Simulation summary

At the LDA level, MoNbS2Se2 (space group P3m1) shows an enthalpy of formation of -0.97 eV atom⁻¹.

According to SevenNet-0+D3(BJ) (machine-learned potential), cubic double perovskite Cs₂AgInBr₆ has an enthalpy of formation of -1.40 eV atom⁻¹.

According to PBE, BaCu2PBr (space group I4mm) has an enthalpy of formation of -0.77 eV atom⁻¹.

At the PBE+U level, CaFeBO₄ (space group Ccc2, no. 37) shows an enthalpy of formation of -2.67 eV atom⁻¹.

According to PBEsol, B₄PSb₃ (space group Cm, no. 8) has an enthalpy of formation of 0.27 eV atom⁻¹.

According to MACE-MPA-0 (machine-learned potential), InGa₃Al₂N₆ (space group P3m1, no. 156) has an enthalpy of formation of -0.69 eV atom⁻¹.

According to PET-MAD-S 1.6 (machine-learned potential), TiMo (space group Pm-3m, no. 221) has an enthalpy of formation of -0.07 eV atom⁻¹.

At the r2SCAN level, VTaO₄ (space group P-4m2, no. 115) (remark: doubtful: it includes the strain energy of another functional's geometry) shows an enthalpy of formation of -2.83 eV atom⁻¹.

According to PBE+D3(BJ), WZrS₃Se (space group P3m1, no. 156) has an enthalpy of formation of -1.07 eV atom⁻¹.

At the SevenNet-l3i5 (machine-learned potential) level, PbCdZrTe₄ (space group R3m, no. 160) shows an enthalpy of formation of -0.49 eV atom⁻¹.

At the WC level, TiReB (space group Fmmm) shows an enthalpy of formation of -0.67 eV atom⁻¹.

At the PBEsol level, BaCrSb₂ (space group I4/mmm, no. 139) shows an enthalpy of formation of -0.39 eV atom⁻¹.

At the PBE level, D88 Ti₅Si₃ shows an enthalpy of formation of -0.77 eV atom⁻¹. Experimentally, it has a formation enthalpy of -579 kJ/mol (hexagonal).

At the PBEsol level, HfTiNb₂N₄ (space group P2/m, no. 10) shows an enthalpy of formation of -1.60 eV atom⁻¹.

At the PET-OMat-S (machine-learned potential) level, ZnMnS₂ (space group Cm, no. 8) shows an enthalpy of formation of -0.68 eV atom⁻¹.

According to PBEsol, In₂GaAs₃ (space group Imm2, no. 44) has an enthalpy of formation of -0.22 eV atom⁻¹.